DFT results

formula; space group; functional; shear modulus [GPa]; Young's modulus [GPa]
SrGe4O9; P321; r2SCAN; 44; 114